{"compound": "InGaZnO4 in the amorphous state", "system": "Ga atom (bonded to 5 O; to 6 O without the defect; 2.26 Å from the defect) at an O vacancy holding two H (charge +2; as one H on metal and a hydroxyl; the missing O was bonded to 2 In, 1 Ga and 1 Zn; nearest metals In at 2.0 Å, Zn at 2.1 Å, Ga at 2.3 Å, In at 2.8 Å and Zn at 3.2 Å)", "method": "r2SCAN", "remark": "such values missed their lab check; a learned potential made the glass", "C_Q(⁷¹Ga) [MHz]": 19.0, "electric field gradient asymmetry parameter": 0.13}